Calculated properties

According to r²SCAN+rVV10//rev-vdW-DF2, the reaction Ni(CO)4* → Ni(CO)3* + CO* on Ni-terminated δ-Ni2Si(100) (axes b < a < c) precovered with 22.9 Ni per nm² (1.05 nm² cell) (remark: the same calculation in rev-vdW-DF2 missed its lab check on clean surfaces' barriers; may include the slab's own magnetism; it may split as it lands; the top lies below the separated reactants or products) has an energy barrier for the surface reaction from the adsorbed initial state of -0.01 eV.
At the RPBE//rev-vdW-DF2 level, SiH3CH3 adsorbed on the N(CH3)2-precovered Si-terminated TaSi2(10-12) surface (3.9 N(CH3)2/nm²) (simulation cell of 1.53 nm² in the surface plane) (remark: a rough estimate, and no saddle) shows an energy for the molecule to squeeze through the adlayer, with the gas-phase molecule as zero of 1.27 eV.
At the RPBE-D3//r²SCAN+rVV10 level, Ge(100)-(2×1) with one SH and one H on each dimer (SH all on the same side of the row) and adsorbed ZrCl4 (molecularly adsorbed at 0.78 per nm²) (remark: not checked against measurements) shows a ΔE_ads (negative means binding) of -0.65 eV.
According to LAK on r²SCAN geometries, an O atom (bonded to 2 In and 1 Ga at 1.84 to 2.20 Å) in amorphous oxide with a metal composition of In:Ga:Zn = 3:2:1 (defect-free, melt-quenched sample 3) (remark: such values missed their lab check; a learned potential made the glass) has a C_Q (e²qQ/h) of ¹⁷O of 5.37 MHz.
According to r²SCAN ΔSCF on r²SCAN+rVV10 geometries, a surface O atom (bonded to H and 2 La, and to Ti of the adsorbate; level with the adsorbate-free surface's top heavy atom; one of 2 alike) beside the adsorbed product of the step O-H* + TiCl4 → O-TiCl3* + HCl on hydroxylated hexagonal La2O3(0001) (10.0 OH/nm²) (adsorbate coverage of 0.83 per nm²) (remark: its lab check passed, but had no case like this; one of several forms of this termination; the surface is metastable, as it has a lower form; the substrate's O line converged slowly; the product may have lower forms) has an initial-state component of the O 1s binding energy shift with respect to the substrate line of 1.65 eV.
At the RPBE//r²SCAN+rVV10 level, originally adsorbate-free Si(111) in the (2×2) adatom/rest-atom reconstruction, with 3.9 F nm⁻² added by adsorption (lateral cell area of 1.53 nm²) (remark: r2SCAN+rVV10 missed its lab check on level shifts) shows a vacuum-level shift ΔE_vac from the unmodified surface, with the slab-interior potential as reference of 0.66 eV.
At the transition-state theory with Eckart tunneling on r²SCAN-D4//ωB97X-D3(BJ) level, the gas-phase oxidative addition CuCp + CH3CH2I → Cu(C2H5)CpI (remark: the same calculation in ωB97M-V missed its lab check on rates; overstated, as the saddle lies below the reactants; may be far slower at low pressure; backside and radical paths weren't searched) shows a log₁₀[k∞(100 °C)/(cm³ molec⁻¹ s⁻¹)] of -9.6, a log₁₀[k∞(200 °C)/(cm³ molec⁻¹ s⁻¹)] of -9.5, a log₁₀[k∞(300 °C)/(cm³ molec⁻¹ s⁻¹)] of -9.5 and a log₁₀[k∞(400 °C)/(cm³ molec⁻¹ s⁻¹)] of -9.5.
At the HSE06-D3(BJ)//r²SCAN+rVV10 level, the reaction Sc* + 3 F* + 3 HI(g) → Sc vacancy + ScI3(g) + 3 HF(g) at a top Sc atom (originally bonded to 6 F) on ScF3(100) surface at a six-coordinate site (lateral cell area of 1.62 nm²) (remark: r2SCAN+rVV10 missed its lab check on which materials etch; includes a rearrangement of the surface; the vacancy's form may be peculiar to r2SCAN+rVV10) shows an overall ΔE per removed atom of 5.43 eV.
According to r²SCAN on HSE06 geometries, a Be_Si center in 4H-SiC (4H polytype, charge 0, spin 1, on the hexagonal site of Si, about Cs symmetry, nucleus: C with 3 Si at 1.87 Å and 1 Be at 2.07 Å, with the most spin, mean of 2 alike) (remark: in a test radical the isotropic part was over 25% off the all-electron value) has an isotropic ¹³C hyperfine coupling constant of 35.9 MHz and a dipolar part of the ¹³C hyperfine interaction, (A∥ − A_iso)/2 of 17.3 MHz.
At the HSE06 on r²SCAN geometries level, an O atom (bonded to 4 Zn; 3.06 Å from the defect) at an O vacancy holding one H (charge +1; as H on metal; the missing O was bonded to 2 Ga and 1 Zn; nearest metals Ga at 1.7 Å, Zn at 2.1 Å, Ga at 2.4 Å, Zn at 3.5 Å and Zn at 3.6 Å) in amorphous oxide with a metal composition of In:Ga:Zn = 1:1:2 (remark: such values missed their lab check; a learned potential made the glass) shows a C_Q (e²qQ/h) of ¹⁷O of 2.15 MHz.
According to RPBE//r²SCAN+rVV10, the reaction WCl4* → WCl3* + Cl* (further dissociation; following WCl5 → WCl4* + Cl*; the grafted W is bonded to four Al of the surface) on clean Al(111) (1.10 nm² slab cell) (remark: not checked against measurements; a lower path may exist; the saddle may be that of another motion) has an E_act of 0.37 eV and a reverse barrier of 0.01 eV.
At the transition-state theory on r²SCAN+rVV10 with PBEsol's prefactor level, a single W adatom on two layers of pseudomorphic Ti on Ta(110) (remark: not checked against measurements; the search for paths was incomplete; the added element's arrangement is assumed; the prefactor is assumed, and may be tenfold off) shows a rate per path of the adatom exchange mechanism with a surface-layer atom at 25 °C of 1.2e+07 s⁻¹, a rate per path of the adatom exchange mechanism with a surface-layer atom at 100 °C of 1.5e+08 s⁻¹, a rate per path of the adatom exchange mechanism with a surface-layer atom at 250 °C of 2.8e+09 s⁻¹ and a rate per path of the adatom exchange mechanism with a surface-layer atom at 400 °C of 1.4e+10 s⁻¹.
At the LAK on r²SCAN geometries level, an O atom (bonded to 4 In; 2.65 Å from the defect) at an O vacancy with one H 3.7 Å away (charge -1; as H on metal; the missing O was bonded to 4 In; the metals nearest to the vacant site are Ga at 1.7 Å, In at 1.7 Å, In at 1.8 Å, In at 3.2 Å and Zn at 3.6 Å) in amorphous oxide with a metal composition of In:Ga:Zn = 4:1:1 (remark: such values missed their lab check; a learned potential made the glass; it may ionize in a larger cell; metals trap two of the electrons, and in HSE06 such forms are almost never as stable as charge +1) shows a C_Q (e²qQ/h) of ¹⁷O of -1.52 MHz.
According to r2SCAN meta-GGA, a Ga atom (neighbours O at 1.89, 1.94, 1.94 and 1.97 Å; H at 1.65 Å; nearest metal Ga at 2.79 Å; 1.65 Å from the defect) at interstitial H (charge -1; as H on metal; nearest metals Ga at 1.7 Å, Ga at 1.8 Å, Ga at 2.6 Å, Ga at 2.9 Å and Ga at 3.2 Å) in Ga2O3 with an amorphous structure (remark: such values missed their lab check; a learned potential made the glass; usually not the lowest form at this charge) has a quadrupole interaction constant C_Q of the ⁷¹Ga nucleus of 15.9 MHz and a quadrupolar asymmetry of 0.83.
According to a mean-field microkinetic model on rev-vdW-DF2 (worse than guessing on published processes), thermal ALD of CoAl from the cobalt diazadiene precursor Co(iPr-dad)2, followed by Al(CH3)2Cl and finally H2, on the Al/Co termination of CoAl(110) (doses: 10 Pa for 2 s then 100 Pa for 10 s then 100 Pa for 10 s, with 5 s purges, iPr-dad: 1,4-diisopropyl-1,4-diazabutadiene) (remark: this model missed its lab check; the model has no sink for the precursor's carbon, so any that stays limits growth; self-limited growth) has a net areal density of Al atoms added per cycle at 400 °C of 0.84 atoms/nm² and a net areal density of Co atoms added per cycle at 400 °C of 0.81 atoms/nm².
According to r²SCAN+rVV10, an orthorhombic (Pca2_1) HfO2(001) ferroelectric capacitor with Mo(110) electrodes at zero bias (8 cation planes thick, bcc Mo strained to fit the film, abrupt single-domain model, polarization counted from cubic fluorite, with 1/2 H added for each outermost cation at its top interface, polarized away from the top interface, at the interface that the polarization points away from) (remark: not checked against measurements) has an interfacial separation (outermost film cations to first electrode plane) of 2.92 angstrom, a rumpling of the electrode's first atomic plane of 0.23 angstrom, a net charge of the nearer electrode half by Bader partitioning, normalised to interface area of 4.69 e/nm², an average Bader charge of the film's outermost H atoms of -0.50 e, an average Bader charge of the film's outermost O atoms of -1.24 e and a signed distance from the film's outermost cation plane to its outermost hydrogen atom (outward positive) of 1.93 angstrom.